Computed values

With r2SCAN+rVV10 with HSE06 band edges, we obtain for the H interstitial in InLiK2As2 (Cmce) (defect formation energy minimized over growth conditions) a formation energy with the Fermi level at midgap of 1.38 eV.
With r2SCAN+rVV10, we obtain for the (001) facet of C12H10O2PbS2 (P2_1/c) (outermost layer H, subsurface H (out of HO), a half layer of H2C4, O (out of HO), C and C) a H surface-atom displacement along the outward normal, referenced to the slab center of 0.32 Å.